First-principles data

According to MACE-MPA-0 (machine-learned potential), hexagonal Cu5Ta (P-62m, hexagonal) has an E_form of 0.1 eV per atom.